CsK2HSe2O8 (space group Cm) was studied in vdW-DF-cx, where its average electron effective mass equals 0.71 m₀.